Computed values

Crystal & Space group & Case & Method & Remark & Result & measured \\
\hline
GaIn$_{3}$NP$_{2}$As & Pm, no. 6 & - & DFT-r2SCAN & - & cell volume per atom 22.0 Å³/atom & - \\
TiCo4Cu3 & I4/mmm & on the lattice of TiCo4Al3 & DFT-PBEsol & without LO-TO splitting & maximum zone-center phonon frequency (no LO-TO splitting) 257 cm^-1 & - \\
Ga5Al2As4Sb3 & R3m & -0.5% biaxial strain in the (10-10) plane & HISS & - & theoretical E$_{g}$ (direct) 0.625 eV; elastic strain energy 0.600 meV per atom; mean in-plane stress σ$_{∥}$ (positive = tensile) -0.770 GPa & - \\
Rh$_{2}$Ti & P6$_{3}$/mmc, no. 194 & - & r2SCAN+rVV10 & - & average DOS within approximately ±0.2 eV of the Fermi level 0.556 states/eV per atom & - \\
Mg4ZnS2Te2Se & Cm & - & BEEF-vdW & - & harmonic mean of the directional hole effective masses 0.692 m_e; ΔH$_{mix}$ relative to Mg$_{4}$ZnS$_{2}$Se$_{3}$ (Imm2) and Mg$_{4}$ZnS$_{2}$Te$_{3}$ (Imm2) -1.466 meV per atom & - \\
La3SnN & Pm-3m & - & WC & - & cell volume per atom 25.8 Å³/atom & - \\
La4Pt4SbP3 & Imm2 & - & DFT-HSE06 & - & average DOS within approximately ±0.4 eV of the Fermi level 0.294 states/eV per atom & - \\
MoWSi$_{2}$C$_{4}$ & P3m1, no. 156 & - & WC & - & average DOS within approximately ±0.2 eV of the Fermi level 0.401 states/eV per atom & - \\
Cs4AgI3 & Cmmm & - & DFT-r2SCAN & - & cell volume per atom 58.3 Å³/atom & - \\
Mg$_{2}$K$_{2}$PSb & P4mm, no. 99 & - & PET-OMat-S (machine-learned potential) & without LO-TO splitting & maximum zone-center phonon frequency (no LO-TO splitting) 298 cm^-1 & - \\
MgTe & R$\bar{3}$m, no. 166 & +1% uniaxial strain along [11-20] & r2SCAN+D3(BJ) & - & theoretical E$_{g}$ 2.46 eV & unstrained MgTe (phase not stated): band gap 3.49 eV \\
LaY3Sc4Sb4 & I4mm & - & SevenNet-l3i5 (machine-learned potential) & - & G$_{Hill}$ 26.08 GPa; Hill-averaged Young's modulus 69.46 GPa; highest zone-center phonon frequency of the computed cell 232.7 cm^-1; ΔH$_{mix}$ relative to YScSb (P4/nmm) and LaScSb (P4/nmm) 9.166 meV per atom; Voigt-Reuss-Hill Poisson ratio ν$_{VRH}$ 0.332; longitudinal sound speed in the polycrystalline material 4.317 km/s & - \\